DFT results

r2SCAN on r2SCAN+rVV10 geometries gives a free-standing (110) film of 4 cation layers cut from polar orthorhombic (Pmn21) HfO2 (indexed on a 3.4 × 5.1 × 3.8 Å cell, bare) (remark: not checked against measurements) an E_surf (mean of both faces) of 1.41 J/m2, a ΔE_tot w.r.t. the bulk P21/c phase of 639.5 meV per cation, a polymorph energy of the bulk from which the slab was cut, measured from the monoclinic (P21/c) bulk of 125.0 meV per cation and a magnitude of the vacuum-level offset between the two faces of 0.00 eV. LDA on r2SCAN+rVV10 geometries predicts that a freestanding (-101)-oriented monoclinic Hf0.5Zr0.5O2 (P21/c) thin film with a thickness of 8 cation layers (strained -3% along both in-plane axes, Hf and Zr on alternating atomic planes, nothing adsorbed) (remark: not checked against measurements) has an E_surf (mean of both faces, relative to the equally strained crystal) of 1.63 J/m2, an energy difference ΔE relative to the undeformed monoclinic (P21/c) bulk crystal of 447.3 meV per cation, an energy of the equally strained parent crystal relative to the unstrained bulk monoclinic (P21/c) phase of 27.7 meV per cation and a magnitude of the vacuum-level offset between the two faces of 0.00 eV. r2SCAN on r2SCAN+rVV10 geometries predicts that a freestanding (110)-oriented monoclinic ZrO2 (P21/c) thin film with a thickness of 8 cation layers (H2O uptake: 4 per 39 Å² per face) (remark: the same calculation in r2SCAN+rVV10 missed its lab check) has an E_surf (mean of both faces, relative to the crystal and free H2O at 0 K) of -0.62 J/m2 and a ΔE per adsorbed H2O with respect to the clean film (negative when adsorption is favored) of -1.271 eV.